First-principles data

Compound; Case; Theory; Remark; Result
thermal ALD of TiSi2 on Si-terminated C54-TiSi2(111) from Ti(CH3)Cl3, then SiH4, then H2; doses: 10 Pa for 2 s then 100 Pa for 10 s then 100 Pa for 10 s, with 5 s purges; a mean-field microkinetic model on r2SCAN+rVV10//rev-vdW-DF2 (worse than guessing on published processes); "this model missed its lab check; the model has no sink for the precursor's carbon, so any that stays limits growth; saturation is unsure, as dense layers rebuild the surface; no growth of TiSi2, with solid SiC favoured; that may be false, as this functional puts deposition too far uphill; not yet steady; the outcome rests on a by-product's vapour pressure, which is very unsure"; "net per-cycle Si growth at 200 °C 0.0051 atoms/nm²; net per-cycle Ti growth at 200 °C 0.00 atoms/nm²"
thermal atomic layer deposition of TaSi2 on the silicon-terminated (10-12) surface of TaSi2 from Ta(N(CH3)2)5 followed by SiH2Cl2; doses: 10 Pa for 2 s then 100 Pa for 10 s, with 5 s purges; a mean-field microkinetic model on rev-vdW-DF2 (worse than guessing on published processes); "this model missed its lab check; the model has no sink for the precursor's carbon, so any that stays limits growth; no growth of TaSi2, with solid Si3N4 favoured; that may be false, as this functional puts deposition too far uphill; not yet steady"; "net per-cycle Si growth at 100 °C 0.00 atoms/nm²; net per-cycle Ta growth at 100 °C 0.00 atoms/nm²; net per-cycle Si growth at 400 °C 0.0055 atoms/nm²; net per-cycle Ta growth at 400 °C 0.00 atoms/nm²"
thermal ALD process for WSi2 with W(C6H6)2 as the first precursor and SiH3CH3 as the second reactant on Si-terminated tetragonal WSi2(112); doses: 10 Pa for 2 s then 100 Pa for 10 s, with 5 s purges; a mean-field microkinetic model on optB88-vdW//rev-vdW-DF2 (worse than guessing on published processes); "this model missed its lab check; the model has no sink for the precursor's carbon, so any that stays limits growth; saturation is unsure, as dense layers rebuild the surface; no growth of WSi2, with solid SiC favoured; that may be false, as this functional puts deposition too far uphill"; "net per-cycle Si growth at 300 °C 0.00 atoms/nm²; net per-cycle W growth at 300 °C 0.00 atoms/nm²; net per-cycle Si growth at 400 °C 0.00 atoms/nm²; net per-cycle W growth at 400 °C 0.00 atoms/nm²"